When a single W atom adsorbed on the Cu(100) surface at a biaxial tensile strain of 1.5% is calculated with transition-state theory on PBEsol with r²SCAN+rVV10's prefactor (remark: not checked against measurements; functionals disagree on its spin), the jump rate per path along the easiest diffusion direction at 25 °C is 0.0034 s⁻¹, the jump rate per path along the easiest diffusion direction at 100 °C is 3.3 s⁻¹, the jump rate per path along the easiest diffusion direction at 250 °C is 8400 s⁻¹ and the jump rate per path along the easiest diffusion direction at 400 °C is 640000 s⁻¹.

We ran transition-state theory on r²SCAN+rVV10 on a single Mo adatom on the Ru(0001) surface whose outermost layer is one-quarter W (remark: not checked against measurements; the added element's arrangement is assumed) and found that its jump rate per path along the easiest diffusion direction at 25 °C is 0.00088 s⁻¹, its jump rate per path along the easiest diffusion direction at 100 °C is 1.2 s⁻¹, its jump rate per path along the easiest diffusion direction at 250 °C is 4400 s⁻¹ and its jump rate per path along the easiest diffusion direction at 400 °C is 420000 s⁻¹.